(1 1 2)-oriented ThMgPb surface (I4/mmm); r2SCAN meta-GGA; work function 3.76 eV
(10$\bar{1}$1)-oriented Mo$_{3}$N$_{2}$ surface (R$\bar{3}$m); r2SCAN meta-GGA; work function 4.50 eV